Computed values

orthorhombic ordered CdPbS₀.₅SeTe₀.₅ in Amm2 by r2SCAN+D3(BJ) (remark: doubtful) → conduction-band effective mass 0.36 m_0
tetragonal RhCo₃Ni₂Cu₆ in I4/mmm by MACE-MPA-0 (machine-learned potential) (remark: without LO-TO splitting) → ω_max(Γ) 246 cm^-1
Cd3HgS4 in Amm2 by r2SCANh → computed Eg 1.56 eV
Ta5MoSi2 in P-4m2 by PET-OMat-S (machine-learned potential) → lowest zone-centre optic mode frequency (negative when imaginary) 83.54 cm^-1
triclinic AsI₂ in P-1 by rev-vdW-DF2 → computed Eg 1.01 eV
Ca2MnS3 in P-3m1 by HSE (remark: not the ground state; doubtful: it includes the strain energy of another functional's geometry) → heat of formation -1.88 eV atom⁻¹
orthorhombic V₂Sn in Cmcm by r²SCAN → density 7.757 g cm⁻³, average nearest-neighbor distance 2.625 Å, cell parameter a 3.331 Å, b-axis length 12.82 Å, unit-cell edge length c 4.424 Å, mean Sn-site bond distance (CN = 14) 2.942 Å
tetragonal Zr₂RuPt₃Si₄ in P-4m2, pressurized to 5 GPa by HSE → DOS within ~0.2 eV of EF 0.252 states/eV per atom
tetragonal CrV₂ZnN in P4/mmm by PBEsol+SOC → DOS within ~0.2 eV of EF 1.193 states/eV per atom, maximum absolute site-resolved orbital moment m_orb 0.008 Bohr magnetons
orthorhombic Ti₃VSiC₂ in Cmcm by r²SCAN → DOS within ~0.4 eV of EF 0.397 states/eV per atom
rhombohedral Zr₂Fe₃Ni in R-3m by EAM (force field) (remark: not the ground state) → Voigt–Reuss–Hill shear modulus 92.02 GPa, E_Hill 237.8 GPa, c11 305.5 GPa, c12 127.2 GPa, c13 127.4 GPa, c33 343.6 GPa
HgAl2O4 in P-42m by GGA-PBEsol → Voigt–Reuss–Hill shear modulus 34.31 GPa, E_Hill 92.88 GPa, c11 131.0 GPa, c12 104.6 GPa, c13 79.10 GPa
hexagonal Au₅Zn in P-62m, -0.5% uniaxial deformation along [0001] by GGA-PBEsol → DOS within ~0.2 eV of EF 0.279 states/eV per atom, strain energy Es 0.227 meV/atom, applied uniaxial stress (σ > 0 for tension) -0.404 GPa
HfZrInAl in P4mm by HSE → computed Eg 0.00 eV
cubic CaWF₆ in Fm-3m by PET-OMat-S (machine-learned potential) → Voigt–Reuss–Hill shear modulus 21.20 GPa, E_Hill 56.62 GPa, c11 144.5 GPa, c12 13.58 GPa, c44 7.55 GPa, Poisson's ratio (Voigt–Reuss–Hill average) 0.335
orthorhombic CO in Pnma, pressurized to 0.5 GPa by mBJ → conduction-band effective mass 1.74 m_0